DFT results

crystal	symmetry	functional	result
C28H40NiO2P2	P-1, No. 2	r2SCAN+rVV10	average QTAIM charge of Ni 0.68 e; average QTAIM charge of H 0.03 e; average QTAIM charge of C -0.11 e; average QTAIM charge of P 1.83 e; average QTAIM charge of O -1.17 e
Ti11O18	P1	r2SCAN+U	average QTAIM charge of Ti 2.14 e; average QTAIM charge of O -1.31 e
LaRu2Al2B	P4/mmm, No. 123	r2SCAN	average QTAIM charge of La 1.47 e; average QTAIM charge of Ru -1.56 e; average QTAIM charge of Al 1.02 e; average QTAIM charge of B -0.39 e
Cs3NaU3S8	R-3m	r2SCAN+rVV10	average QTAIM charge of Cs 0.81 e; average QTAIM charge of Na 0.86 e; average QTAIM charge of U 2.11 e; average QTAIM charge of S -1.20 e
AuAlS2	C2/c, No. 15	r2SCAN+rVV10	average QTAIM charge of Au 0.17 e; average QTAIM charge of Al 2.34 e; average QTAIM charge of S -1.25 e
BaPtCuBi2	P21/m	r2SCAN+rVV10	average QTAIM charge of Ba 1.29 e; average QTAIM charge of Pt -1.09 e; average QTAIM charge of Cu -0.14 e; average QTAIM charge of Bi -0.03 e
Rb2NaTiOF5	I4mm, No. 107	r2SCAN	average QTAIM charge of Rb 0.90 e; average QTAIM charge of Na 0.90 e; average QTAIM charge of Ti 2.39 e; average QTAIM charge of O -1.10 e; average QTAIM charge of F -0.80 e
Mg2Pd2Au	Cmc21, No. 36	r2SCAN	average QTAIM charge of Mg 1.59 e; average QTAIM charge of Pd -0.98 e; average QTAIM charge of Au -1.22 e